DFT results

r2SCAN+DMFT at 600 K with a fixed double counting, paramagnetic, with an assumed rate for phonons gives Zr2VCo (space group Pnma) (double counting: fixed, bands: r2scan, kelvin: 600) (remark: with mostly assumed scattering) a resistivity at 600 K by DMFT of 83 μΩ cm and a Seebeck coefficient at 600 K by DMFT of 4 μV/K. r2SCAN with the gap of G₀W₀@r2SCAN, with independent particles predicts that SrMg2N2 (space group P-3m1) (gap: G0W0, wavelength: 193, period: 100, width: 30, height: 150) has a film's refractive index n at 193 nm of 2.29 and a film's extinction coefficient k at 193 nm of 1.01. r2SCAN+rVV10 predicts that Be5GeAs2Se4 (space group P-4m2) has a bulk modulus of 80 GPa. r2SCAN predicts that Bi3S4 (space group R-3m) has a spin polarisation of the current, negative for the minority spin of 0.00 %, a lowest plasma frequency of any direction of 0.69 eV, a highest plasma frequency of any direction of 3.47 eV, a resistivity times mean free path of 33.6 10⁻¹⁶ Ω m², a resistivity times mean free path, along the best axis of 23.0 10⁻¹⁶ Ω m² and a resistivity times mean free path, along the worst axis of 427.4 10⁻¹⁶ Ω m².